Crystal & Space group & System & Method & Remark & Result & measured \\
\hline
Mn4FeGa & C2/m, #12 & - & PBEsol & - & bulk modulus B_0 179 GPa & - \\
Mg3Hg12RuS16 & I-43m & (110) surface & r2SCAN & - & surface energy γ 0.34 J m⁻² & - \\
FeCo7 & Fm-3m & interstitial C & r2SCAN & - & binding energy E_b of one inserted C atom -1.39 eV; volume occupied by a single inserted C atom 4.0 Å3; ΔM_tot of the cell on adding one C atom -1.69 μB & - \\
KNa2GdBr6 & P21, #4 & - & HSE06 & - & calculated band gap E_g 5.42 eV & - \\
Ti10O13(4 0 -3) surface & C2/m, #12 & - & PBEsol & - & electron work function 2.71 eV & - \\
CuBC4N4 & P-43m, #215 & - & r2SCAN & without LO-TO splitting & top zone-centre optical mode 2315 1/cm & - \\
ZnTa2O6 & Imm2, #44 & - & HSE06 & - & calculated E_g^dir 4.54 eV; calculated E_g^SOC 4.42 eV; ρ_calc 8.01 g/cm^3; energy above the convex hull of competing phases 43 meV per atom & ZnTa2O6 (Pbcn): band gap 4.36 eV \\
TiTe7Se8O32 & P1, #1 & - & r²SCANh & - & volume per atom 15.8 Å3/atom & - \\
Lu3PbC2 & P63/mmc, #194 & - & r2SCAN & - & formation enthalpy -0.58 eV/atom & - \\
La3Re2O9 & P-1, #2 & - & r²SCAN+rVV10 & - & degree of elongation of the equilibrium particle shape 1.01; equilibrium crystal shape (ECS) flatness 1.037; area fraction of the dominant facet family in the Wulff shape 20 %; area-averaged γ of the equilibrium crystal shape (ECS) 1.18 J m⁻²; 5 nm particle formation energy -2.808 eV/atom; Wulff shape sphericity Ψ 0.91 & - \\
Rb8Ta6O19 & I4/m, #87 & - & r2SCAN & - & formation enthalpy -2.76 eV/atom & - \\
CaAl2Sb2O7 & R32, #155 & - & HSE06 & - & calculated band gap E_g 4.25 eV & - \\